DFT (PBEsol) run on ReSeTe, neutral V_Se (site 1 of 2) in a sheet, supercell size: 36 atoms finished: electron affinity (EA) = 4.26 eV
DFT (r2SCAN) run on Cd2SeTe [Pmn21, No. 31], (1 0 0) facet, film 6.7 angstroms in thickness finished: electron affinity (EA) = 3.82 eV